With PBEsol (partly with r²SCAN force constants) + T-matrix and Boltzmann transport, we obtain for the B_In defect in c-indium oxide (In site (C2), charge +3, total moment 1 μB, B relaxed off-centre, without free-carrier scattering) (remark: the same calculation in r2SCAN missed its lab check on dopants that give free carriers; the defect's scattering is probably a little low; leaves out scattering by the defect's spin or reorientation; rough, as an atom is too loosely held to be harmonic) a κ_L at 300 K with 1 × 10¹⁷ defects/cm³ of 12.8 W/m-K, a phononic thermal conductivity at 300 K with 1 × 10¹⁸ defects per cubic centimeter of 12.7 W/m-K, a κ_lat(300 K) at a defect concentration of 1×10¹⁹ cm⁻³ of 11.9 W/m-K and a lattice heat conductivity for 1 × 10²⁰ defects per cubic centimetre at 300 K of 8.59 W/m-K.
With r²SCAN + T-matrix and Boltzmann transport, we obtain for the Al_i defect in 4H-silicon carbide [P63mc, no. 186] (polytype 4H, defect charge +1, defect conc. 1E20/cm3, excl. free-carrier scattering) (remark: this method missed its lab check on dopants that give free carriers; the defect's scattering is probably a little low) a lattice thermal conductivity perpendicular to the c axis at 300 K of 212 W/m-K and a κ_ph(300 K) along c of 195 W/m-K.
With r²SCAN + T-matrix and Boltzmann transport, we obtain for the Sr_Ge defect in diamond-cubic germanium (q = -2, off-site relaxation to a geometry resembling Sr_i + neighboring vacancy, w/o free-carrier scattering) (remark: this method missed its lab check on dopants that give free carriers; rough, as an atom is too loosely held to be harmonic) a κ_L at 300 K with 1 × 10¹⁷ defects/cm³ of 60.0 W/m-K, a phononic thermal conductivity at 300 K with 1 × 10¹⁸ defects per cubic centimeter of 57.1 W/m-K, a κ_lat(300 K) at a defect concentration of 1×10¹⁹ cm⁻³ of 44.5 W/m-K and a lattice heat conductivity for 1 × 10²⁰ defects per cubic centimetre at 300 K of 20.9 W/m-K.